With AMSET (r²SCAN's bands fitted to HSE06's, with spin-orbit coupling), we obtain for P4Se3 (R3m) (temperature: 600, bands: hse06, carriers: holes, doping: 21) a polar optical phonon scattering rate of holes in the pure crystal at 600 K of 37.7 per ps.
Calculations on Pb4AsP3 (P-3) (temperature: 600, bands: hse06, carriers: holes, doping: 19) with AMSET without the carriers' screening of phonons (r²SCAN's bands fitted to HSE06's, with spin-orbit coupling) yield a polar optical phonon scattering rate of holes in the pure crystal at 600 K of 32.8 per ps and a Seebeck coefficient calculated with AMSET at 600 K and a hole concentration of 10¹⁹ cm⁻³ of 465 μV/K.
Calculations on Au2S (Pn-3m) (temperature: 600, bands: hse06, carriers: holes, doping: 19) with AMSET without the carriers' screening of phonons (r²SCAN's bands fitted to HSE06's, with spin-orbit coupling) yield a polar optical phonon scattering rate of holes in the pure crystal at 600 K of 12.9 per ps and a Seebeck coefficient calculated with AMSET at 600 K and a hole concentration of 10¹⁹ cm⁻³ of 340 μV/K.
Calculations on Se$_{5}$S (C2) (temperature: 600, bands: hse06, carriers: holes, doping: 19) with AMSET without the carriers' screening of phonons (r²SCAN's bands fitted to HSE06's, with spin-orbit coupling) yield a polar optical phonon scattering rate of holes in the pure crystal at 600 K of 42.2 per ps and a Seebeck coefficient calculated with AMSET at 600 K and a hole concentration of 10¹⁹ cm⁻³ of 496 μV/K.
With AMSET without the carriers' screening of phonons (r²SCAN's bands fitted to HSE06's, with spin-orbit coupling), we obtain for ordered Sn$_{0.5}$Ge$_{0.5}$Te (R3m) (temperature: 600, bands: hse06, carriers: holes, doping: 19) a polar optical phonon scattering rate of holes in the pure crystal at 600 K of 44.7 per ps and a Seebeck coefficient calculated with AMSET at 600 K and a hole concentration of 10¹⁹ cm⁻³ of 295 μV/K.
Calculations on MgSb$_{2}$ (I4$_{1}$22) (temperature: 600, bands: hse06, carriers: holes, doping: 19) with AMSET without the carriers' screening of phonons (r²SCAN's bands fitted to HSE06's, with spin-orbit coupling) yield a polar optical phonon scattering rate of holes in the pure crystal at 600 K of 54.1 per ps and a Seebeck coefficient calculated with AMSET at 600 K and a hole concentration of 10¹⁹ cm⁻³ of 437 μV/K.
With AMSET without the carriers' screening of phonons (r²SCAN's bands fitted to HSE06's, with spin-orbit coupling), we obtain for Se3S (P3121) (temperature: 600, bands: hse06, carriers: holes, doping: 19) a polar optical phonon scattering rate of holes in the pure crystal at 600 K of 44.1 per ps and a Seebeck coefficient calculated with AMSET at 600 K and a hole concentration of 10¹⁹ cm⁻³ of 476 μV/K.